Computed values

r2SCAN+rVV10 gives Br1 Hf1 I1 Se2 (space group P-1, triclinic) a distance between nearest selenium atoms of 2.34 Å, a distance between the nearest hafnium and bromine atoms of 2.69 Å and a distance between the nearest hafnium and iodine atoms of 2.94 Å.